tetragonal CuBSeS in P$\bar{4}$, #81, 2 + 2 superlattice by HSE06 hybrid DFT → formation enthalpy -0.34 eV atom⁻¹
tetragonal lanthanum yttrium carbide (LaYC$_4$) in P4/nmm, #129, 2 + 2 superlattice by r2SCAN-L → formation enthalpy -0.41 eV atom⁻¹
hexagonal scandium copper silicide (ScCuSi) in P6$_3$/mmc, #194 by SevenNet-0 (machine-learned potential) → C$_{44}$ 43.81 GPa, maximum phonon frequency at Γ (simulation cell) 308.6 cm⁻¹, isotropic Poisson ratio (VRH) 0.320, polycrystalline P-wave velocity 5.690 km/s, transverse acoustic velocity v$_T$ in polycrystalline form 2.929 km/s, Θ$_D$ (elastic) 387.8 K
tetragonal ZrGeO$_4$ in I4$_1$/a, #88 by DD-RSH-CAM → median energy of optical transitions 11.98 eV
tetragonal Zr-Rh compound Zr$_2$Rh in I4/mmm, #139 by WC → density of states N(E) averaged over approximately E$_F$ ± 0.4 eV 0.845 states/eV per atom
trigonal Ge$_2$InGaBi$_2$Se$_2$ in P3m1, #156, 2 + 2 superlattice by B3LYP (remark: doubtful: the result may owe much to the strain of another method's geometry) → calculated E$_{gap}$ 1.01 eV
orthorhombic CoNi$_3$Se$_2$S$_2$ in Cmm2, #35, 1 + 1 superlattice by MGGAC → net magnetic moment μ 0.16 Bohr magnetons per atom
monoclinic La$_2$SeSF$_2$ in P2$_1$/m, #11, 2 + 2 superlattice by DFT (PBEsol) → formation enthalpy -3.09 eV atom⁻¹
ZrNiCuAl in P-3m1 by DFT (PBEsol) → calculated E$_{gap}$ 0.00 eV
rhombohedral cadmium zinc sulfide (CdZnS$_2$) in R3m, #160 by PET-OMat-S (machine-learned potential) → cell volume per atom 23.1 Å³ per atom
MgCdHg2Se4 in Pmm2 by HSE06 hybrid DFT → harmonic average of the effective mass of holes over crystal directions 0.234 m_0
BSe, isolated sheet, two layers, parallel, Se over Se by mBEEF → electron affinity (EA) 2.98 eV
tetragonal Co-Au-Cu-In compound CoAuCuIn in P4$_2$/mmc, #131 by r2SCAN meta-GGA (remark: not the ground state; doubtful) → density of states N(E) averaged over approximately E$_F$ ± 0.4 eV 0.690 states/eV per atom
trigonal Li$_2$Lu$_2$Pd$_2$SiGe in P3m1, #156, 3 + 3 superlattice by DFT-LDA (remark: doubtful: it includes the strain energy of another functional's geometry) → formation enthalpy -0.76 eV atom⁻¹
tetragonal Ru-In-Sn compound RuInSn in P4/mbm, #127, 1 + 1 superlattice by v2-sregTM → density of states N(E) averaged over approximately E$_F$ ± 0.4 eV 0.565 states/eV per atom
Mn10FeCo in Cmmm, 2 + 2 superlattice by DFT (PBEsol) (remark: doubtful) → density of states N(E) averaged over approximately E$_F$ ± 0.4 eV 1.137 states/eV per atom, spin polarisation near the Fermi level -5.53 %, maximum atom-resolved spin moment 1.723 Bohr magnetons
monoclinic HfZrTeSe in Pm, #6, 1 + 1 superlattice by DFT (PBEsol) → formation enthalpy -1.00 eV atom⁻¹
monoclinic hafnium tantalum oxide (HfTaO$_4$) in P2/m, #10 by rev-vdW-DF2 → cell volume per atom 12.9 Å³ per atom
monoclinic UAs$_2$O$_6$ in C2/m, #12 by HISS+SOC → calculated E$_{gap}$ 3.70 eV
tetragonal magnesium ruthenium cobalt carbide (MgRu$_2$CoC) in P4/mmm, #123 by MACE-MPA-0 (machine-learned potential) → formation enthalpy -0.01 eV atom⁻¹
BaSrCu6Si2 in P-4m2, 1 + 1 superlattice by SevenNet-0 (machine-learned potential) → isotropic shear modulus μ (Hill approximation) 24.40 GPa, Hill-averaged Young's modulus 64.59 GPa, maximum phonon frequency at Γ (simulation cell) 311.9 cm⁻¹, isotropic Poisson ratio (VRH) 0.324, polycrystalline P-wave velocity 3.974 km/s, transverse acoustic velocity v$_T$ in polycrystalline form 2.030 km/s
PbAt$_2$, isolated sheet, two layers, parallel, At over Pb by SCAN+rVV10 → electron affinity (EA) 3.93 eV
LaCoIn2Bi in P4/mmm by HSEsol → calculated E$_{gap}$ 0.00 eV
rhombohedral Ba-Pt-Au compound Ba$_3$PtAu$_8$ in R$\bar{3}$m, #166 by DFT (PBEsol) → formation enthalpy -0.52 eV atom⁻¹
Pd6SeS in C2/m, 2 + 2 superlattice by HSE06 hybrid DFT → formation enthalpy -0.37 eV atom⁻¹
tetragonal calcium cadmium oxide (CaCdO$_2$) in P4/nmm, #129, 4 + 4 superlattice by SevenNet-0 (machine-learned potential) → cell volume per atom 13.9 Å³ per atom
tetragonal Si$_2$SnGe in P$\bar{4}$m2, #115, 3 + 3 superlattice by DFT (PBEsol) → Θ$_D$ (elastic) 363.0 K
hexagonal molybdenum tungsten nitride (MoWN$_2$) in P$\bar{6}$m2, #187, 2 + 2 superlattice by DFT (PBEsol) → cell volume per atom 10.0 Å³ per atom
tetragonal TaSbRh$_6$ in P4/mmm, #123, 1 + 1 superlattice by SevenNet-0 (machine-learned potential) → cell volume per atom 15.4 Å³ per atom
tetragonal Pd-Al-Ga compound Pd$_2$AlGa in P4/mmm, #123, 2 + 2 superlattice by PET-OMat-S (machine-learned potential) → formation enthalpy -0.71 eV atom⁻¹
CaBeSbH in P3m1 by HSE06 hybrid DFT → calculated E$_{gap}$ 1.86 eV
orthorhombic Sr-Hg-Ga compound Sr$_4$Hg$_3$Ga in Pmm2, #25 by r2SCAN+D3(BJ)-ATM → density of states N(E) averaged over approximately E$_F$ ± 0.4 eV 0.792 states/eV per atom